{"formula": "Si–N bond-breaking reaction between H₃PO₄ and Si(NHSiH₃)₂F-NHSiH₃ (silicon nitride in the cluster approximation) under aqueous conditions", "case": "associative pathway, 3 additional explicit waters, etchant concentration 1 mol/L", "xc": "PBE0-D3(BJ)/SMD//B3LYP-D4", "remark": "this method missed its lab check; ωB97M-V's Si-N barriers are far below those from measured etch rates", "maximum Gibbs energy rise from the reactants or any minimum to a later transition state at 25 °C [kJ/mol]": 40.4, "log10 k (Eyring, per bond, k in s⁻¹, 25 °C, 1 M etchant)": 5.7}
{"formula": "zircon-type O₄SiZr", "case": "hydrogen in an interstitial position, in the lowest-energy configuration along its migration path", "xc": "PBEsol", "remark": "not checked against measurements", "charge-state +1 relaxation volume, Fermi level pinned to the valence band edge [Å³]": 1.4, "ΔV_rel (q = +1, EF = EC) [Å³]": 5.6}
{"formula": "2×1-reconstructed Si(100) with both atoms of each dimer terminated by one H apiece", "case": "reaction Si-H* + Hf(MeCp)2Me(OMe) → Si-Hf(MeCp)2Me* + MeOH (Hf(MeCp)2Me(OMe) = methoxo(methyl)bis(methylcyclopentadienyl)hafnium), 1.18 nm² supercell, gas pressure 10 Pa", "xc": "transition-state theory on rev-vdW-DF2//r2SCAN+rVV10", "remark": "this method missed its lab check on sticking probabilities; a lower path may exist; the saddle may be that of another motion; with estimated vibrations", "log10 of the surface reaction rate constant relative to the adsorbed state, k in s⁻¹, T = 250 °C": -2.5}
{"formula": "low-density amorphous InGaZnO₄ (4.75 g/cm³)", "case": "O atom (bonded to 2 Ga and 1 Zn; 3.58 Å from the defect) at an O vacancy holding two H (charge 0; as two H on metals; the missing O was bonded to 2 In, 1 Ga and 1 Zn; nearest metals In at 2.0 Å, Ga at 2.3 Å, In at 2.5 Å, Zn at 2.5 Å and Zn at 3.4 Å)", "xc": "r2SCAN", "remark": "not checked against measurements; a learned potential made the glass; with the core hole its sign may differ", "initial-state O 1s core-level shift (CLS) from the mean O binding energy in the defect-free film [eV]": 0.07, "O 1s binding energy shift without final-state effects, relative to the same atom in the absence of the defect [eV]": 0.10}
{"formula": "NF₃ on a Ge(100)-(2×1) slab whose dimer atoms each carry one Cl", "case": "molecular adsorption, coverage 0.78 nm⁻²", "xc": "r2SCAN+rVV10", "remark": "at best metastable, as a reacted form is lower in r2SCAN+rVV10", "shortest non-bonded adsorbate N to surface Cl distance [Å]": 3.42, "largest-magnitude change in F-N bond length on adsorption (signed) [Å]": 0.002}
{"formula": "conversion of adsorbed Ti(NH)I₄ to adsorbed Ti(HI)NI₃ on the N/Ti-terminated TiN(100) surface", "xc": "harmonic transition-state theory on optB88-vdW//rev-vdW-DF2", "remark": "the same calculation in rev-vdW-DF2 missed its lab check on barriers; a much lower path may exist; only an estimate, as no saddle converged", "log10 k_fwd (s⁻¹) at 200 °C": -30.6, "log10 k_fwd (s⁻¹) at 300 °C": -22.9, "log10 k_fwd (s⁻¹) at 400 °C": -17.5, "300 °C reverse rate constant, log10(k/s⁻¹)": -13.3}
{"formula": "gas-phase dissociation NbMe2⁺ → NbMe + CH3⁺", "xc": "ωB97M-V//ωB97X-D3(BJ)", "remark": "not checked against measurements", "energy change on dissociation at 0 K [eV]": 5.92}
{"formula": "Ni–La pair (neutral atoms, isolated)", "case": "zero of energy at infinitely separated atoms, lowest electronic state obtained", "xc": "scalar-relativistic ωB97M-V", "remark": "not checked against measurements", "interaction energy ΔE_int at 0.7 Å [eV]": 702.2, "interaction energy ΔE_int at 0.8 Å [eV]": 411.1, "interaction energy ΔE_int at 0.9 Å [eV]": 239.8, "interaction energy ΔE_int at 1 Å [eV]": 140.9, "interaction energy ΔE_int at 1.1 Å [eV]": 83.98, "interaction energy ΔE_int at 1.2 Å [eV]": 50.34}
{"formula": "CW", "sg": "P6̄m2", "case": "vacancies created by randomly removing W atoms, defect-to-lattice-site ratio 2.9:100, corresponding to 6% of the tungsten positions", "xc": "r2SCAN on PBEsol geometries", "Fermi-level DOS per atom [states/(eV atom)]": 0.22}
{"formula": "GaP", "case": "gallium-site titanium, charge state +1, free-carrier scattering neglected, defect concentration 1 × 10²⁰ cm⁻³, T = 300 K, RTA", "xc": "HSE06 (partly with r2SCAN force constants) + T-matrix and Boltzmann transport", "remark": "the same calculation in r2SCAN missed its lab check on dopants that give free carriers; the defect's scattering is probably a little low; from a small supercell, whose images affect the defect strongly", "frequency below which phonons carry 50% of the heat [THz]": 1.7, "phonon mean free path ℓ at which the normalised accumulated κ is 50% [nm]": 470}
{"formula": "silanol-terminated SiO₂ (α-cristobalite, (101) face) with 4.9 single ≡Si–OH sites per nm²", "case": "surface O atom (bonded to Si, and to Hf of the adsorbate; 0.4 Å below the adsorbate-free surface's top heavy atom) beside the adsorbed product of the step O-Hf(NEtMe)3* + H → O-Hf(NEtMe)2(NMeCHMe)* + H2 (earlier: Hf(NEtMe)4 binds at O-H and loses NEtMe as HNEtMe), θ = 0.61 nm⁻²", "xc": "HSE06 ΔSCF on r2SCAN+rVV10 geometries", "remark": "its lab check passed, but had no case like this; the product may have lower forms", "O 1s binding energy (referenced to the vacuum level of the adsorbate-free surface, calibrated to one measured line) [eV]": 536.28, "O 1s CLS relative to the substrate component [eV]": -1.67}
{"formula": "reaction H2* → 2 H* on Ir(111) precovered with 2.5 (MeCp) per nm²", "case": "slab cell with a surface area of 1.61 nm²", "xc": "r2SCAN+rVV10//rev-vdW-DF2", "remark": "the same calculation in rev-vdW-DF2 missed its lab check on clean surfaces' barriers; the saddle is mainly another motion than the bond's breaking", "ETS − EIS, with the adsorbed reactant as initial state [eV]": 0.26, "reverse barrier referenced to the products adsorbed separately [eV]": 1.34, "TS energy vs. gas-phase reactant [eV]": 0.19}
{"formula": "alpha-quartz GeO₂", "sg": "P3₁21", "case": "oxygen-site nitrogen, in the q = -1 charge state", "xc": "r2SCAN", "remark": "such values missed their lab check", "Ge 2p core-electron binding energy shift ΔCEBE referenced to defect-free bulk (initial-state model, mean of 2 atoms at a distance of 1.8 Å from the defect centre) [eV]": -1.47, "O 1s XPS binding energy shift from the pristine host (initial-state approximation, one atom 2.8 Å away from the defect center) [eV]": -0.99, "O 1s binding energy shift from the defect-free crystal in the initial-state approximation, for one atom 2.9 Å from the defect centre (lower value of 2 site types at this distance) [eV]": -0.99, "O 1s BE shift vs. defect-free bulk in the initial-state approximation (single atom 2.9 Å from the defect centre, higher-valued of 2 environments at this distance) [eV]": -0.65, "initial-state ΔEB(O 1s) w.r.t. perfect crystal (avg. of 3 atoms at r = 3.0 Å from defect center, lower-valued of 2 site types at this r) [eV]": -1.00, "O 1s BE shift vs. defect-free bulk in the initial-state approximation (single atom 3.0 Å from the defect centre, higher-valued of 2 environments at this distance) [eV]": -0.65}
{"formula": "Cu₂O(100) model of the Cu native oxide, with 5.6 bridging OH sites per nm²", "case": "reaction [C4H9S]* + MoCl5 → Cl* + [C4H9S]MoCl4 at a full inhibitor layer of butanethiol (bound by BuSH + OH* → C4H9S* + H2O; 5.6 per nm²), less one molecule per cell,, 1.43 nm² supercell, gas pressure 10 Pa", "xc": "transition-state theory on r2SCAN+rVV10", "remark": "not checked against measurements; from a constrained structure, not a true saddle; the products lie above the transition state; with estimated vibrations", "base-10 logarithm of the Arrhenius A factor for reaction from the adsorbed precursor state in s⁻¹ at 400 °C": 13.2, "log10 of the surface reaction rate constant relative to the adsorbed state, k in s⁻¹, T = 400 °C": 4.0}
{"formula": "an isolated pair of neutral Co and Bi atoms", "case": "lowest electronic state found, relative to the separate atoms", "xc": "scalar-relativistic LDA", "remark": "not checked against measurements; lacks spin-orbit coupling, which matters here", "interaction energy ΔE_int at 1.6 Å [eV]": 9.493, "interaction energy ΔE_int at 1.8 Å [eV]": 1.219, "interaction energy ΔE_int at 2 Å [eV]": -1.867, "interaction energy ΔE_int at 2.2 Å [eV]": -2.948}
{"formula": "H-covered 4H-SiC(0001) with bilayer steps, apart from the reacting sites", "case": "reaction NH2* → NH* + H* (decomposition of an adsorbed fragment; the group's H moves to a surface C atom that is two bonds from its site) at two neighbouring atoms of a step's edge (C-NH2 and bare C), in-plane supercell area 2.62 nm²", "xc": "r2SCAN+rVV10", "remark": "the reference surface relaxed to a lower form", "R(H-C) in the transition-state geometry, new bond [Å]": 1.49, "d(N–H) at the TS (bond cleaved) [Å]": 1.32, "lower bound on the imaginary frequency of the transition state [cm^-1]": 1802}
{"formula": "GaN", "case": "gallium-site magnesium adjacent to a missing gallium atom, charge -1, spin 3/2, about C1 symmetry, nucleus: Ga with 4 N at 1.89 to 1.97 Å, 1.89 Å from the atom with the most spin", "xc": "PBEsol on HSE06 geometries", "⁶⁹Ga quadrupole coupling constant [MHz]": 14.5, "net spin within the atom's Voronoi cell [electrons]": 0.000}
{"formula": "Fe", "sg": "Im3̄m", "case": "stretched along [111], otherwise unconstrained", "xc": "PBEsol", "remark": "past the first instability in PBEsol", "minimum phonon frequency over q-points commensurate with a small supercell at a tensile strain of 25% (excluding acoustic modes at Γ, imaginary given as negative) [THz]": 2.88}
{"formula": "gas-phase reaction AlBr2Cl → AlBr2 + Cl", "xc": "r2SCAN+rVV10//PBE0-D3(BJ)", "remark": "not checked against measurements", "ΔrH(298 K) [kJ/mol]": 467.2}
{"formula": "biaxially strained (+3.0%) clean Si(001)-(2×1)", "case": "reaction Ga (adatom) + Si (top layer) → Ga (top layer) + Si (adatom) (an adatom's exchange into the top layer), in-plane supercell area 2.51 nm²", "xc": "RPBE//r2SCAN+rVV10", "remark": "not checked against measurements; a bare dimer is flat rather than buckled in some state; on this stretched face a flat dimer may be lower", "E_act [eV]": 1.51, "reverse barrier height Eb,rev [eV]": 1.20}
{"formula": "Sn–Te pair (neutral atoms, isolated)", "case": "lowest-energy electronic state found", "xc": "scalar-relativistic r2SCAN", "HOMO energy at 0.8 Å [eV]": -3.13, "HOMO energy at 0.9 Å [eV]": -2.58, "HOMO energy at 1 Å [eV]": -2.83, "HOMO energy at 1.1 Å [eV]": -3.27, "HOMO energy at 1.2 Å [eV]": -3.68, "HOMO energy at 1.3 Å [eV]": -4.02}
{"formula": "slab model of the monoclinic HfO₂ (001) surface (P21/c, free-standing, 6 cation layers)", "case": "NH₃ coverage of 1 per 26 Å² on each side", "xc": "r2SCAN+rVV10", "remark": "not checked against measurements; sensitive to the arrangement of H", "absolute vacuum-level difference between the two surfaces [eV]": 0.18, "ionization potential change ΔI compared with the bare slab (bulk valence band top to vacuum level, both faces averaged) [eV]": -1.35}
{"formula": "gas-phase protolysis Rh(cod)Cp + HCl → Rh(cod)Cl + CpH", "case": "cod: 1,5-cyclooctadiene", "xc": "ωB97M-V//ωB97X-D3(BJ)", "ratio of the Eckart tunneling-corrected to the uncorrected rate constant for the highest TS at 100 °C": 1, "ratio of the Eckart tunneling-corrected to the uncorrected rate constant for the highest TS at 200 °C": 1, "ratio of the Eckart tunneling-corrected to the uncorrected rate constant for the highest TS at 300 °C": 1, "ratio of the Eckart tunneling-corrected to the uncorrected rate constant for the highest TS at 400 °C": 1}
{"formula": "W2 cluster adsorbed on the bare theta-TaN(0001) surface with Ta termination", "case": "lowest-lying isomer found, unreacted with the support", "xc": "r2SCAN+rVV10", "remark": "this method missed its lab check; the program warned about an electronic state; the slab's magnetism may be an artefact", "Eb = [n E_adatom/slab − E_cluster/slab − (n − 1) E_slab]/n [eV]": 0.42, "energy to remove one atom from the cluster as an isolated adatom [eV]": 0.85, "excess energy per atom relative to the bulk metal [eV]": 1.45, "per-atom atomisation energy of the adsorbed cluster into gas-phase atoms, leaving the clean slab [eV]": 6.91}